Formula; Symmetry; System; Method; Remark; Result; lab value
Sn₃Se; Pmm2; -; rMS-RPBEl; -; electronic DOS in a window of about ±0.4 eV centered on the Fermi energy 0.441 states/eV per atom; -
PbCsAs; R3m; -; LAK; -; atomic volume 41 Å^3/atom; -
HfGeO4; I41/a; -; PBEsol0; -; "photon energy at which the absorption coefficient reaches 10 μm⁻¹ 7.245 eV; reflectivity R(λ = 589 nm) 10.30 %; index of refraction at 589 nm 1.945; extinction coefficient κ (λ = 589 nm) 0.000; index of refraction at 193 nm 2.262; extinction coefficient κ (λ = 193 nm) 0.000"; -
MoIrCo2; Ama2; -; DFT (LDA); -; magnetization M 0.1 Bohr magnetons per atom; -
WMoVSi₃C₆; P3m1; 1 + 1 superlattice; PET-MAD-S 1.6 (machine-learned potential); -; bulk elastic modulus 217 GPa; -
NbHfSeSTe₂; P3m1; 1 + 1 superlattice; rVV10; -; calculated bandgap 0.0 eV; -
IrCoW₂; Pmma; 2 + 2 superlattice; DFT-r2SCAN; -; calculated bandgap 0.0 eV; -
Au₂YLaO₄; P6̄m2; 2 + 2 superlattice; DFT-PBEsol; -; calculated bandgap 2.6 eV; -
ZrHfTeSe; Pm; 2 + 2 superlattice; MACE-MPA-0 (machine-learned potential); -; atomic volume 22 Å^3/atom; -
CuAlPd₂; Pmmm; 3 + 3 superlattice; SG4; -; electronic DOS in a window of about ±0.4 eV centered on the Fermi energy 0.286 states/eV per atom; -
CoLaSr; Cmcm; -; AM05; -; electronic DOS in a window of about ±0.4 eV centered on the Fermi energy 1.365 states/eV per atom; -
VGe₂; I4/mmm; -; DFT-r2SCAN; -; atomic volume 14 Å^3/atom; -
MoB; I41/amd; -; TM; -; electronic DOS in a window of about ±0.4 eV centered on the Fermi energy 0.355 states/eV per atom; -
WTaHf₂Si₂; Pmn2₁; 2 + 2 superlattice; SG4; -; atomic volume 17 Å^3/atom; -
NiAs-type BaO; -; -; DFT-HSE06; -; bulk elastic modulus 74 GPa; BaO (halite, Fm-3m): bulk modulus = 66.2 GPa (isothermal)
InNi₄Sb; F4̄3m; -; LAK; doubtful: the average over energy may be far from the value at the Fermi level itself, and can even change the other way; electronic DOS in a window of about ±0.4 eV centered on the Fermi energy 0.692 states/eV per atom; -